Q: What does r2SCAN give for a (11-20) slab of hexagonal Mo2CSi (No. 187) (4.4 Å film)?
A: The average nearest-neighbor distance is 2.170 Å, the vertical distance between the film's topmost and bottommost nuclei is 2.940 Å and the minimum interatomic distance is 2.003 Å.

Task: estimate the HSE06 result for an antimony dopant on a tin site in tetragonal Sn2Zr3Sc (No. 115) (1 in 8).
Answer: ΔE_sub -0.66 eV